Formula	Symmetry	System	Functional	Result
3C-carborundum	F-43m	substitutional Ir impurity at the C site (IrC)	HSE06	nearest-neighbour distance d_NN of Ir (neighbour: Si), charge +1 2.19 Å; magnitude of the Ir displacement from its lattice site for defect charge +1 0.00 Å
elemental silicon (Si)	-	substitutional Ir (IrSi)	HSE06	nearest-neighbour distance d_NN of Ir (neighbour: Si), charge +1 2.34 Å; magnitude of the Ir displacement from its lattice site for defect charge +1 0.05 Å; nearest-neighbour distance d_NN of Ir (neighbour: Si), charge 0 2.32 Å; magnitude of the Ir displacement from its lattice site for defect charge 0 0.09 Å